Simulation summary

With harmonic transition-state theory on RPBE//rev-vdW-DF2, we obtain for O3(ads) → O2(ads) + O(ads) on Ir(111) at a PF3 precoverage of 2.9 nm⁻² (in-plane cell area 1.03 nm²) (remark: a stray imaginary mode, so a lower structure may lie near; an adsorbed state may be short-lived; it may split as it lands; no saddle, as the path falls straight to the products) a log10 of the forward rate coefficient in s⁻¹ at 200 °C of 12.2, a log10 of the forward rate coefficient in s⁻¹ at 300 °C of 12.2 and a log10 of the forward rate coefficient in s⁻¹ at 400 °C of 12.2.

With harmonic transition-state theory on rev-vdW-DF2, we obtain for the reaction Ru(dmbd)(CO)3* → Ru(dmbd)(CO)2* + CO* on Ru(10-15) precovered with 5.9 O per nm² (1.69 nm² cell, dmbd: 2,3-dimethylbutadiene) (remark: this method missed its lab check on clean surfaces' barriers; the search may have missed a lower arrangement of the layer; may be too fast, as any rise to the separated fragments isn't counted) a log10 of the forward rate coefficient in s⁻¹ at 200 °C of 11.9, a log10 of the forward rate coefficient in s⁻¹ at 300 °C of 12.1, a log10 of the forward rate coefficient in s⁻¹ at 400 °C of 12.3 and a log10 of the reactive sticking probability at 300 °C, assuming no blocking by the layer of 0.0.

Calculations on the reaction Mo(PhEt)* + O* → Mo* + cyclo[C(CH2CH3)(O)CHCHCHCHCH]* on Mo(321) (PhEt: ethylbenzene) with harmonic transition-state theory on RPBE//rev-vdW-DF2 (remark: an adsorbate's ring lies on the surface, and has nearly left its metal; the saddle is only one stage's, and another may be higher; the barrier may be too low, as DFT didn't follow the whole path; DFT didn't follow the whole path) yield a base-10 logarithm of the per-site forward rate constant in s⁻¹ at 200 °C and unit coverages of -13.2, a base-10 logarithm of the per-site forward rate constant in s⁻¹ at 300 °C and unit coverages of -8.7 and a base-10 logarithm of the per-site forward rate constant in s⁻¹ at 400 °C and unit coverages of -5.5.

With harmonic transition-state theory on optB88-vdW//rev-vdW-DF2, we obtain for the reaction MoO2Br* → MoOBr* + O* on Mo/Si-terminated tetragonal MoSi2(110) (remark: the same calculation in rev-vdW-DF2 missed its lab check on barriers; only an estimate, as no saddle converged) a log10 of the forward rate coefficient in s⁻¹ at 200 °C of 8.8, a log10 of the forward rate coefficient in s⁻¹ at 300 °C of 9.4, a log10 of the forward rate coefficient in s⁻¹ at 400 °C of 9.9 and a log10 of the backward rate constant in site⁻¹ s⁻¹ at 300 °C and unit coverages of 7.6.

With harmonic transition-state theory on optB88-vdW//rev-vdW-DF2, we obtain for Rh(acac)3(ads) → Rh(CH3C(O)CHC(CH2)O)(acac)2(ads) + H(ads) on Al-precovered Rh(211) (5.6 Al/nm²) (1.78 nm² cell, acac: acetylacetonate) (remark: the same calculation in rev-vdW-DF2 missed its lab check on clean surfaces' barriers; may be too fast, as any rise to the separated fragments isn't counted) a log10 of the forward rate coefficient in s⁻¹ at 200 °C of 9.0, a log10 of the forward rate coefficient in s⁻¹ at 300 °C of 9.6, a log10 of the forward rate coefficient in s⁻¹ at 400 °C of 10.1 and a log10 of the reactive sticking coefficient at 300 °C of 0.0.

Calculations on the reaction Al(CH3)* → Al* + CH3* on Al/Cu-terminated θ-CuAl2(101) with harmonic transition-state theory on rev-vdW-DF2 (remark: this method missed its lab check on barriers) yield a log10 of the forward rate coefficient in s⁻¹ at 200 °C of 3.6, a log10 of the forward rate coefficient in s⁻¹ at 300 °C of 5.0, a log10 of the forward rate coefficient in s⁻¹ at 400 °C of 6.0 and a log10 of the backward rate constant in site⁻¹ s⁻¹ at 300 °C and unit coverages of 6.3.

Calculations on the transfer of one hydrogen atom from Si3H8* to the surface, leaving SiH3SiH2SiH2*, on CoSi(100) (Co/Si-terminated, 3.4 preadsorbed CH2CHCH2/nm²) (in-plane cell area 1.17 nm²) with harmonic transition-state theory on optB88-vdW//rev-vdW-DF2 (remark: the same calculation in rev-vdW-DF2 missed its lab check on clean surfaces' barriers; the layer rearranges into a higher form than its reference, and a lower one may exist; it may split as it lands) yield a log10 of the forward rate coefficient in s⁻¹ at 200 °C of 9.1, a log10 of the forward rate coefficient in s⁻¹ at 300 °C of 9.5 and a log10 of the forward rate coefficient in s⁻¹ at 400 °C of 9.9.

Calculations on the reaction Ni(acac)2* → Ni(CH3C(O)CC(CH3)O)(acac)* + H* on Al/Ni-terminated NiAl(110) precovered with 3.0 C2H5 per nm² (1.64 nm² cell, acac: acetylacetonate) with harmonic transition-state theory on RPBE//rev-vdW-DF2 (remark: may be too fast, as any rise to the separated fragments isn't counted; the reactant is unbound in this method, so this means little) yield a log10 of the forward rate coefficient in s⁻¹ at 200 °C of -15.0, a log10 of the forward rate coefficient in s⁻¹ at 300 °C of -10.5 and a log10 of the forward rate coefficient in s⁻¹ at 400 °C of -7.2.